Calculated properties

When the Al_Hf–Sc_Hf pair in monoclinic HfO₂ (charge -1, spin 1/2, about C1 symmetry, nucleus: O with 3 Hf at 2.10 to 2.14 Å and 1 O at 2.16 Å, 2.16 Å from the atom with the most spin) is calculated with HSE06 (remark: this charge is never the stable one), the isotropic ¹⁷O hyperfine coupling a is -72.0 MHz, the axial ¹⁷O hyperfine coupling b (A∥ = a + 2b) is -59.2 MHz, the quadrupole coupling eQVzz/h of ¹⁷O is -4.59 MHz, the field-gradient asymmetry η is 0.33, the net spin on the atom (in its Voronoi cell) is 0.353 electrons and the net s spin on the atom (in its PAW sphere) is 0.011 electrons.
We ran r²SCAN ΔSCF on r²SCAN+rVV10 geometries on a C atom (in CF; bonded to F, and to O and Zr of the surface) of reacted CF2 (split into CF (on O and Zr) and F (on Zr)) on clean monoclinic ZrO₂(1̄11) surface (at a coverage of 0.75/nm²) (remark: not checked against measurements; other products may be lower) and found that its initial-state part of the C 1s shift (relative to C bonded to 2 F in gaseous CF2) is -1.57 eV.